Computed values

Ru4GeSi5 (space group Pca21), P on Si's site
functional: derived from HSE06, and from a hydrogen-like model (on r2SCAN's band mass), and from the study of a defect (r2SCAN, against HSE06's band edges)
E_f(ionized donor, EF = E_CBM): 0.89 eV

Li2PbO2 (lithium lead oxide) (space group C2/c), F at the O position (F(O))
functional: derived from HSE06, and from the study of a defect (r2SCAN, against HSE06's band edges, with one trapped carrier's self-interaction removed)
E_f(ionized donor, EF = E_CBM): 1.93 eV

ordered Cd0.75Zn0.25O (space group Pmn21), F at the O position (F(O))
functional: derived from HSE06, and from a hydrogen-like model (on r2SCAN+rVV10's band mass), and from the study of a defect (r2SCAN+rVV10, against HSE06's band edges)
E_f(ionized donor, EF = E_CBM): -0.86 eV

Cd2GeSiP4 (space group I-4), In on Cd's site
functional: derived from HSE06, and from the study of a defect (r2SCAN, against HSE06's band edges, with one trapped carrier's self-interaction removed)
E_f(ionized donor, EF = E_CBM): 1.32 eV

Ag12Ti5SnS18 (silver titanium tin sulfide) (space group P21), Cl at the S position (Cl(S))
functional: derived from HSE06, and from the study of a defect (r2SCAN+rVV10, against HSE06's band edges)
E_f(ionized donor, EF = E_CBM): 0.82 eV

KYCdTe3 (potassium yttrium cadmium telluride) (space group Cmcm), Ba at the K position (Ba(K))
functional: derived from HSE06, and from the study of a defect (r2SCAN, against HSE06's band edges, with one trapped carrier's self-interaction removed)
E_f(ionized donor, EF = E_CBM): 1.24 eV

NaAgF2 (sodium silver fluoride) (space group R-3m), Cd at the Ag position (Cd(Ag))
functional: derived from HSE06, and from a hydrogen-like model (on r2SCAN's band mass), and from the study of a defect (r2SCAN, against HSE06's band edges)
E_f(ionized donor, EF = E_CBM): 2.51 eV

ordered CdSe0.25S0.75 (space group Pmn21), Cl at the S position (Cl(S))
functional: derived from HSE06, and from a hydrogen-like model (on r2SCAN's band mass), and from the study of a defect (r2SCAN, against HSE06's band edges)
E_f(ionized donor, EF = E_CBM): 0.73 eV